DFT results

(010)-oriented AlGa$_{4}$P$_{4}$Sb surface (Cm), slab thickness = 7.9 Å | HISS+SOC | ionization potential (IP): 5.92 eV
Ag$_{4}$ScY (Cmmm), neutral Ag-site vacancy (next to 5 Ag, 2 Sc and 3 Y), calculated in a cell of 36 atoms | PBEsol | density of states within about 0.4 eV of the Fermi energy: 0.452 states/eV per atom
CuBaAs (I4$_{1}$md), S atom occupying an As lattice site, 1 in every 10 substituted | PBEsol | substitution energy E$_{sub}$: -0.64 eV
Ru2Co (P-3m1) | MS-B86bl | density of states within about 0.2 eV of the Fermi energy: 1.251 states/eV per atom | average Fermi velocity: 4.112 10⁵ m/s | spin polarization near the Fermi level: -18.10 % | largest single-site spin moment (m$_{max}$): 1.691 μB
Ti$_{4}$SiC$_{2}$S (P$\bar{6}$m2), P atom occupying a C lattice site, 1 in every 8 substituted | r2SCAN | density of states within about 0.4 eV of the Fermi energy: 0.394 states/eV per atom
ZnCd$_{7}$S$_{2}$Se$_{6}$ (Pm), Te atom occupying a S lattice site (next to 3 Cd and 1 Zn), 1 in every 4 substituted | HSEsol | calculated largest energy gap near the Fermi level: 1.327 eV | calculated energy gap between occupied and unoccupied states: 1.327 eV
TlLi$_{2}$AsSe$_{2}$S$_{2}$ (Fmm2) | AM05 | enthalpy of mixing ΔH$_{mix}$ from the I$\bar{4}$2m end members Li$_{2}$TlAsS$_{4}$ and Li$_{2}$TlAsSe$_{4}$: 2.806 meV/atom
CuAs$_{2}$Se (P3m1), 2D slab, 1 ML | LDA (remark: doubtful) | work function Φ: 4.59 eV
Fe4Rh5Zn (P4/mmm) | r2SCAN | E$_{f}$: -0.31 eV atom⁻¹
Pd3C (P6322) | r2SCAN | stiffness matrix element C33: 266.5 GPa | stiffness matrix element C44: 69.87 GPa | VRH Poisson's ratio: 0.363 | longitudinal acoustic velocity (polycrystalline average): 5.090 km/s | S-wave velocity of the polycrystalline material: 2.362 km/s | elastic Debye temperature θ$_{D}$: 335.6 K
Au$_{2}$CsP (Cmcm) | r2SCAN | E$_{f}$: -0.52 eV atom⁻¹
(010)-oriented AlGaAsSb surface (Cm), slab thickness = 13.3 Å | LDA (remark: doubtful: it includes the strain energy of another functional's geometry) | specific surface energy: 0.61 J/m^2
LaRuNAs (P4/nmm), (100) surface, 6.1 Å film | r2SCAN | work function Φ: 3.36 eV
Au3In4 (C2/m) | r²SCAN+SOC | density of states within about 0.4 eV of the Fermi energy: 0.347 states/eV per atom
(11$\bar{2}$0)-oriented Al$_{2}$In$_{2}$BAs$_{5}$ surface (R3m), slab thickness = 6.0 Å | HISS | ionization potential (IP): 5.21 eV
TaMoO4 (I41md), (100) surface, 10.3 Å film | PBEsol+U (remark: doubtful: it includes the strain energy of another functional's geometry) | specific surface energy: 1.42 J/m^2
BaH$_{2}$O$_{7}$Br$_{2}$ (C2/c), S atom occupying an O lattice site (site 4 of 4), 1 in every 14 substituted | r2SCAN | lattice parameter along the a axis: 13.34 angstrom | lattice constant c: 9.566 angstrom | mean distance between the dopant and the closest atom: 2.141 angstrom | relative change in volume per atom: 5.980 %
NaLiSeO4 (I-4), (100) surface, 13.2 Å film | HSEsol | ionization potential (IP): 8.74 eV
(100)-oriented Rh$_{3}$W surface (Pmmn), slab thickness = 4.3 Å | PBEsol | work function Φ: 5.16 eV
(10$\bar{1}$0)-oriented Cu$_{4}$Ag$_{5}$ surface (P31m), slab thickness = 8.3 Å | r²SCAN+D3(BJ) | specific surface energy: 1.55 J/m^2
AuSb$_{2}$F$_{12}$ (P$\bar{1}$), neutral interstitial Cu atom, calculated in a cell of 30 atoms | r2SCAN | density of states within about 0.4 eV of the Fermi energy: 0.098 states/eV per atom | spin polarization near the Fermi level: -82.02 % | total magnetic moment per cell: 1 μB | largest single-site spin moment (m$_{max}$): 0.520 μB
(110)-oriented Mo$_{4}$W$_{2}$Ta surface (I4mm), slab thickness = 8.9 Å | HSE06 | work function Φ: 4.73 eV
WMoBaO$_{6}$ (P312) | SOGGA | average volume per atom: 15.1 A^3/atom
Ti2NiAu (P4mm), (110) surface, 8.9 Å film | HSE06 | work function Φ: 4.39 eV
GaPd$_{14}$Mn (P4/mmm), neutral Pd-site vacancy (site 5 of 5), calculated in a cell of 32 atoms | HSE06 | density of states within about 0.4 eV of the Fermi energy: 0.514 states/eV per atom | spin polarization near the Fermi level: -41.68 % | largest single-site spin moment (m$_{max}$): 4.459 μB
Mg$_{5}$SrO$_{6}$ (C2/m) | rigid-ion Morse (force field) | incompressibility: 135 GPa
(11$\bar{2}$0)-oriented CrTi$_{3}$N$_{4}$ surface (R$\bar{3}$m), slab thickness = 5.9 Å | PBEsol (remark: doubtful: the result may have an error that comes from the set-up or the analysis) | largest single-site spin moment (m$_{max}$): 1.608 μB
Fe5Pt4Pd (P2/m), (110) surface, 9.2 Å film | HSE12s (remark: doubtful: it includes the strain energy of another functional's geometry) | specific surface energy: 1.70 J/m^2
La$_{2}$MgSr$_{8}$Ba (Imm2) | HSE06 (remark: doubtful: it includes the strain energy of another functional's geometry) | enthalpy of mixing ΔH$_{mix}$ from the Amm2 end members BaSr$_{4}$La and Sr$_{4}$MgLa: 6.740 meV/atom
GaPdCaSr (C2), In atom occupying a Ga lattice site, 1 in every 7 substituted | HSE06 (remark: doubtful: it includes the strain energy of another functional's geometry) | substitution energy E$_{sub}$: 0.15 eV
Sn$_{6}$Cu$_{3}$Co (P2$_{1}$/c) | r²SCAN+rVV10 | density of states within about 0.4 eV of the Fermi energy: 0.442 states/eV per atom
(11$\bar{2}$0)-oriented CoW surface (R$\bar{3}$m), slab thickness = 5.4 Å | PBEsol+SOC (remark: doubtful: it includes the strain energy of another functional's geometry) | specific surface energy: 2.70 J/m^2